Calculated properties

Compound  Case  Functional  Remark  Activation barrier from the adsorbed reactant [eV]
NH2NH(ads) → NH2(ads) + NH(ads) on Mo(110)  -  r2SCAN+rVV10//rev-vdW-DF2  the same calculation in rev-vdW-DF2 missed its lab check  0.52
COH(a) → CO(a) + H(a) on NiSi(111)-Ni/Si  -  optB88-vdW//rev-vdW-DF2  the same calculation in rev-vdW-DF2 missed its lab check  0.49
loss of one Br atom from adsorbed AlBr2 to the surface, forming AlBr* and Br*, on Al-terminated Al3Ti(110)  -  r2SCAN+rVV10//rev-vdW-DF2  the same calculation in rev-vdW-DF2 missed its lab check  0.35
the reaction Ru(dmbd)(CO)3* → Ru(dmbd)(CO)2* + CO* on Ru(0001)  dmbd: 2,3-dimethylbutadiene  r2SCAN+rVV10//rev-vdW-DF2  the same calculation in rev-vdW-DF2 missed its lab check; a ligand is bound by another atom than usual  0.17
cyclo[CH2CH2CHCHCH2CHCHCH]* → cyclo[CCH2CH2CHCHCHCH2CH]* + H* on Al/Ir-terminated IrAl(110)  -  optB88-vdW//rev-vdW-DF2  the same calculation in rev-vdW-DF2 missed its lab check  0.59
*CH3O → *CH3 + *O over Cu(111)  -  r2SCAN+rVV10//rev-vdW-DF2  the same calculation in rev-vdW-DF2 missed its lab check  1.87
Ti(NH2)Cl*-to-Ti(HCl)(NH)* step over the N/Ti-terminated TiN(100) facet  -  optB88-vdW//rev-vdW-DF2  the same calculation in rev-vdW-DF2 missed its lab check  3.19
the reaction cyclo[CCH2CH2CCHCH2CH2CH]* → cyclo[CCCH2CH2CCHCH2CH2]* + H* on Ir(211)  -  RPBE//rev-vdW-DF2  -  0.04